First-principles data

Crystal	Space group	System	Functional	Remark	Result
Co	No. 225	kink on the close-packed B-type step (triangular microfacet) on the (111) surface, stepped and kinked (13 15 7) surface, not reconstructed, inter-kink distance = 8.6 Å, terrace width = 7.1 Å, at the Co site coordinated by 10 atoms within 2.94 Å	PBEsol	-	z − z_bulk (z along the outward normal of the vicinal surface) 0.01 Å; mean bond-length relaxation (d − d_bulk)/d_bulk -0.5 %; mean energy of the filled d states (EF set to zero) -2.14 eV; magnetic moment on the atom 1.65 μB
(001)-oriented CuAl2 surface	No. 140	C16 structure, 16.8 Å slab, relaxed in the 1×1 cell, cut between atomic planes 1.20 Å apart, with Cu outermost on one side and Al on the other, on the side cut with Al outermost, for the Cu atom 0.94 Å below the outermost atom	r2SCAN	-	z − z_bulk (z along the outward surface normal) 0.03 Å; Δr∥ from the bulk site, lowest of 2 distinct values 0.00 Å; lateral displacement from the bulk site, the higher of its 2 distinct values 0.01 Å; Bader charge (lower of 2 distinct values) -2.55 e; Bader partial charge QB (max. of 2 distinct values) -2.49 e; shortest copper-aluminum distance 2.451 Å
(100)-oriented CdSe surface	No. 216	slab thickness 18.4 Å, surface cell 1×1, ions relaxed, plane spacing d = 1.53 Å at the cut, as-cut terminations Se and Cd, Cd side, Se atom at depth 0.28 Å (outermost atom at 0)	r2SCAN	may depend on the slab's thickness	z − z_bulk (z along the outward surface normal) 0.33 Å; lateral displacement relative to the bulk-terminated position 0.05 Å; Bader effective charge Q -0.79 e; shortest selenium-cadmium distance 2.743 Å; magnetic moment on the atom 0.00 μB
MoSi2	-	step running along the [1-10] direction on the (110) facet, C11b, (3 3 -2) vicinal surface with 11.7 Å wide terraces, unreconstructed monolayer-high step, PBEsol third-lowest-energy edge termination with chemical potentials halfway between their limits, lowest-coordination edge atom Mo, 5-fold, step 1 Si atom short of stoichiometry per period, 9-fold coordinated Mo atom (neighbours within 3.13 Å)	PBEsol	-	z − z_bulk (z along the outward normal of the vicinal surface) -0.05 Å; mean bond-length relaxation (d − d_bulk)/d_bulk -0.6 %; mean energy of the filled d states (EF set to zero) -2.55 eV
MgAl2O4	Fd-3m	(311) surface, spinel structure, 14.6 Å slab, relaxed in the 1×1 cell, a cut that shares one atomic plane's atoms between the two sides, with O outermost on both sides, on one of the slab's two faces, for the O atom 0.92 Å below the outermost atom	r2SCAN	may depend on the slab's thickness	z − z_bulk (z along the outward surface normal) 0.09 Å; lateral displacement relative to the bulk-terminated position 0.26 Å; Bader effective charge Q -1.65 e; shortest oxygen-aluminum distance 1.821 Å
NiAl	No. 221	kink in a step parallel to the [1-11] direction on the (110) facet, unreconstructed vicinal (10 7 -2) surface, kink spacing 11.6 Å, terrace width 8.5 Å, kink with 0.5 extra Al atoms relative to bulk and terraces, mean over Al atoms with 12 neighbours within 2.98 Å	PBEsol	-	z − z_bulk (z along the outward normal of the vicinal surface) 0.16 Å; mean bond-length relaxation (d − d_bulk)/d_bulk 0.9 %